Simulation summary

orthorhombic Zr3B4 [#71]; r2SCAN; mean atomic volume 12.1 Å^3/atom
CaF2-type nickel disilicide; vdW-DF-C09; min. optical phonon freq. at Γ (imag. as negative) 305.7 cm^-1
cubic Rb2NaCaF6 [#225], at p = 3 GPa; HISS; min. optical phonon freq. at Γ (imag. as negative) -77.44 cm^-1
orthorhombic ordered InAs0.4Sb0.6 [#44], biaxial ε∥ = -4.5%, (001) plane; BEEF-vdW (remark: without LO-TO splitting); highest-frequency Γ mode without LO–TO splitting 205 cm^-1